Computed values

At the r²SCAN ΔSCF on r²SCAN+rVV10 geometries level, a surface Ti atom (bonded to 5 N, and to Zn of the adsorbate; level with the adsorbate-free surface's top heavy atom; one of 2 alike) beside the adsorbed product of the step ZnEt2 → ZnEt* + Et* on clean (100) surface of TiN (coverage 0.86 per nm²) (remark: its lab check passed, but had no case like this; its calibration, in a metal, may not carry over; the product may have lower forms) shows a core-level Ti 2p3/2 binding energy (from the Fermi level, calibrated to one measured line) of 454.75 eV.
At the r²SCAN ΔSCF on r²SCAN+rVV10 geometries level, a surface Ti atom (bonded to H and 8 Si, and to Si of the adsorbate; 0.1 Å below the adsorbate-free surface's top heavy atom) beside intact adsorbed SiH2(NHtBu)2 on TiSi<sub>2</sub>(001) (Strukturbericht C54, clean surface) (coverage 0.64 per nm²) (remark: its lab check passed, but had no case like this; the thin slab distorts; the surface is metastable, as it has a lower form; its calibration, in a metal, may not carry over; at best metastable, as a reacted form is lower) shows a core-level Ti 2p3/2 binding energy (from the Fermi level, calibrated to one measured line) of 453.76 eV.